rev-vdW-DF2//r2SCAN+rVV10 predicts that the etch step H(g) → H (on its neighbour Si), with the surface's Si-Si parted (the first reaction of H• near the Si-Si back bond of (*Si)2(*SiCl)SiCl) on Si(100)-(2×1), with one Cl on each dimer atom (1.18 nm² cell) (remark: r2SCAN+rVV10 missed its lab check on barriers; a lower path may exist; another bond may react more easily; semilocal DFT tends to lower or remove radicals' barriers; the saddle may be that of another motion) has an intrinsic activation energy (relative to the adsorbed reactant) of 0.02 eV, an apparent activation barrier relative to the separated reactants of -0.04 eV, an energy barrier for the back reaction of 1.06 eV and an overall activation barrier (maximum energy increase from any state to a subsequent one) of 0.02 eV. rev-vdW-DF2//r2SCAN+rVV10 predicts that the reaction PH3(g) → PH2* + H* (dissociative adsorption; PH2 goes to the Ga atom and H to the As atom) at two bonded surface atoms (bare Ga and bare As) on unpassivated clean In$_{0.5}$Ga$_{0.5}$As(110) surface (1.46 nm² supercell) (remark: r2SCAN+rVV10 missed its lab check on barriers; one random arrangement of the alloy) has an activation barrier from the adsorbed state of 1.30 eV, a relative energy of the transition state (zero = separated reactants) of 0.69 eV and an activation energy for the back reaction of 1.05 eV. r2SCAN+rVV10 predicts that the etch step (*O)2Si(OH)2 + HF(g) + H2O(g) → (*O)2SiF(OH) + H2O(g) + H2O(g) (HF replacing OH, with H2O as the proton's relay) on amorphous SiO$_{2}$ surface with 4.1 OH nm⁻² (Si site, starting Si-O bonds (Å): 1.60, 1.63, 1.64, 1.64, cell 1.45 nm²) (remark: this method missed its lab check on barriers; one patch of a glass that a learned potential made; one site of one small amorphous model; the surface is metastable, as it has a lower form) has an intrinsic activation energy (relative to the adsorbed reactant) of 0.58 eV, an apparent activation barrier relative to the separated reactants of -0.83 eV, an E$_{a}$,rev (from the adsorbed products) of 0.35 eV and an overall activation energy with desorption included, taken as the largest climb from any state to a later one of 1.18 eV. rev-vdW-DF2//r2SCAN+rVV10 predicts that the reaction SiH2Cl* → SiHCl* + H* (decomposition of an adsorbed fragment; the group's H moves to a surface Si atom that is three or more bonds from its site, and its Si atom bonds to a surface Si atom that is two bonds from its site) at the two atoms of one dimer (Si-SiH2Cl and Si-Cl) on otherwise bare Si(001)-(2×1) with one P atom immediately beneath the site (2.36 nm² supercell) (remark: r2SCAN+rVV10 missed its lab check on barriers; a bare dimer is flat rather than buckled in some state; a spin crossing wasn't calculated; its electronic state is in doubt) has a barrier height of 0.93 eV and an activation energy for the back reaction of 1.12 eV.